Simulation summary

## wurtzite AlN with 16.7% Mg and 16.7% Si on the cation sublattice, (0001) film at +1% biaxial strain, one quasi-random Al32Mg8Si8N48 cell
DFT-r2SCAN results
remark: not checked against measurements
static permittivity perpendicular to c (at fixed strain): 8.33
static permittivity along c (at fixed strain): 9.58

## aqueous oxidation of the Si-Si bond of Si(SiH3)2(OH)-SiH3 (a cluster model of silicon) by H2O2 with F⁻, 3 further explicit waters, etchant at 1 mol/L, its parts already together, multistep oxidation
r2SCAN-D4/SMD//B3LYP-D4 results
remark: this method missed its lab check
Gibbs energy barrier at 25 °C (largest rise from the reactants or any minimum reached first): 51.9 kJ/mol
log10 of the Eyring rate per bond in s⁻¹ (25 °C, 1 mol/L of preassociated etchant): 3.7

## a-Si3N4 with 4.3 NH2/nm² and 4.3 NH/nm², SiH3(NSi2H6) adsorbed, 1.16 nm² cell
ωB97M-V//r2SCAN+rVV10 results
remark: not checked against measurements; one patch of a glass that a learned potential made; the slab has a lower form
molecular adsorption energy (negative if bound): -0.79 eV

## diamond cubic Si (space group Fd-3m), Pd on Si's site, charge +1, spin 1/2, about C3v symmetry, nucleus: Si with 4 Si at 2.34 to 2.35 Å, 2.34 Å from the atom with the most spin, mean of 3 alike
PBEsol on HSE06 geometries results
remark: the isotropic part lacks core polarization
isotropic ²⁹Si hyperfine coupling a: 1.74 MHz
axial ²⁹Si hyperfine coupling b (A∥ = a + 2b): -1.58 MHz

## hexagonal lanthanum oxide, Si hopping between interstitial positions, path: the lowest for long-range travel within one plane, charge 0
DFT-r2SCAN results
remark: a rival form or path lies close; not checked against measurements
lowest principal value of the saddle's elastic dipole less the ground state's orientation average (positive if it expands the crystal): -9.0 eV
middle principal value of the saddle's elastic dipole less the ground state's orientation average (positive if it expands the crystal): 0.7 eV
highest principal value of the saddle's elastic dipole less the ground state's orientation average (positive if it expands the crystal): 10.7 eV

## surface-bound Al(N(CH3)2)Cl2 on CoAl (110), Al/Co-terminated
r2SCAN+rVV10//rev-vdW-DF2 results
remark: the same calculation in rev-vdW-DF2 missed its lab check on binding energies; some starts fell apart, so it may be short-lived; the slab's lower magnetic state isn't used
harmonic free energy of adsorption at 10 Pa (200 °C): -1.11 eV
harmonic free energy of adsorption at 10 Pa (300 °C): -0.82 eV
harmonic free energy of adsorption at 10 Pa (400 °C): -0.54 eV

## α-quartz SiO2(0001) with a silanol number of 9.7 OH/nm² (all geminal), etch step (*O)SiF3 + HBr(g) → *OH + SiBrF3(g) (HBr breaking the last Si-O back bond; once the site has reacted with 1 HF), 1.44 nm² cell
HSE06-D3(BJ)//r2SCAN+rVV10 with a CCSD(T) cluster correction results
remark: r2SCAN+rVV10 missed its lab check on barriers
activation barrier (from the adsorbed state): 1.75 eV
transition-state energy (relative to the separated reactants): 1.50 eV
reverse barrier (from the adsorbed products): 1.48 eV
overall barrier (largest rise from any state to a later one, desorption included): 1.75 eV

## HZO (space group Pc), La_Zr center, polar orthorhombic phase, Hf and Zr in alternate (001) planes, charge 0, spin 1/2, about C1 symmetry, nucleus: La with 8 O at 2.30 to 2.94 Å, part of the defect, 2.32 Å from the atom with the most spin
DFT-HSE06 results
remark: a lower, rearranged state exists; the isotropic part lacks core polarization
isotropic ¹³⁹La hyperfine coupling a: 121 MHz
axial ¹³⁹La hyperfine coupling b (A∥ = a + 2b): 48.8 MHz

## interstitial H in amorphous Ga-Zn oxide (Ga:Zn = 5:1), charge -1, with H bonded to Ga at 1.53 Å, and 2.57 Å from the nearest O
DFT-r2SCAN results
remark: a learned potential made the glass; this method's wavenumbers just missed their lab check
highest harmonic wavenumber of H: 2015 cm-1
Bader charge of H: -0.35 e

## polar Pca2₁ Hf0.5Zr0.5O2 with cation-site fractions of 12.5% Ga and 12.5% Ta, stress-free, one quasi-random Hf12Zr12Ga4Ta4O64 cell, uniform polarization reversal with the polar and spacer layers swapping roles
DFT-PBEsol results
remark: not checked against measurements
energy of the reversed state relative to the start, with the dopants left in place: 11.7 meV per formula unit
spontaneous polarization (half the charge switched along c): 44.2 μC/cm²

## amorphous In-Ga-Zn oxide (In:Ga:Zn = 1:2:1), Zn atom (bonded to 4 O at 1.95 to 1.98 Å), defect-free, quenched sample 1
r2SCAN with semicore states results
remark: such values missed their lab check; a learned potential made the glass
quadrupole coupling C_Q of ⁶⁷Zn: -7.2 MHz

## amorphous In-Ga-Zn-O (In:Ga:Zn = 4:2:3), O atom (bonded to 2 In and 1 Ga; to 1 In and 2 Ga without the defect; 3.43 Å from the defect) at interstitial H (charge +1; as a hydroxyl; nearest metals In at 2.7 Å, Ga at 2.7 Å, In at 2.8 Å, In at 2.8 Å and Ga at 3.2 Å)
DFT-r2SCAN results
remark: not checked against measurements; a learned potential made the glass; without the cell's charged background, about 0.2 eV higher per unit of positive charge; with the core hole its sign may differ
initial-state O 1s binding-energy shift (relative to its element's mean in the defect-free film): 0.00 eV
initial-state O 1s binding-energy shift (relative to the same atom without the defect): 0.24 eV

## the gas-phase dissociation SiCl2Br → SiClBr + Cl
r2SCAN-D4//ωB97X-D3(BJ) results
remark: not checked against measurements
bond dissociation energy at 0 K: 3.14 eV

## Y/Al co-doped SrTiO3 perovskite (3 Y replacing Sr and 3 Al replacing Ti per 8 f.u.), one quasi-random cell, stress-free, space group P1, pseudocubic axes a ≤ b ≤ c, single domain at 0 K and fixed strain
DFT (LDA) results
remark: the same calculation in r2SCAN+rVV10 missed its lab check; the cell is polar, so this may be a frozen ferroelectric's response; omits the quantum motion that keeps real SrTiO3 non-polar
lowest principal static permittivity: 38.8
middle principal static permittivity: 68.2
highest principal static permittivity: 83.7

## first transition state in the aqueous cleavage of the Si-Si bond of Si(SiH3)(CH3)(OH)-SiH3 (a cluster model of silicon with carbon) by water, 3 further explicit waters, in pure water, direct path with no adduct; at this point: Si-O forms, Si-Si breaks and H transfer
B3LYP-D4/C-PCM results
Si-Si distance (bond to the leaving group): 3.111 Å
magnitude of the imaginary frequency: 87 cm-1
Si-O distance (forming bond): 1.740 Å
angle between the forming bond and the bond to the leaving group: 178 degrees

## the reaction Mo(NO)* → Mo* + NO* on Mo(110)
optB88-vdW//rev-vdW-DF2 results
remark: the same calculation in rev-vdW-DF2 missed its lab check; a ligand is bound by another atom than usual
activation barrier from the adsorbed reactant: 0.53 eV